Computed values

C (Fd3̄m), substitutional Mo atom, charge -1, spin 1/2, about D2d symmetry, nucleus: C with 3 C at 1.50 Å and 1 Mo at 1.86 Å, 1.86 Å from the atom with the most spin, mean of 4 alike / DFT-HSE06 / smallest-magnitude principal component of the carbon-13 HFC tensor: -12.5 MHz / middle principal component of the carbon-13 HFC tensor (ordered by magnitude): -14.2 MHz / A(¹³C) principal value (largest in magnitude): -14.7 MHz / core-polarization contribution to the ¹³C isotropic hyperfine coupling constant: 2.65 MHz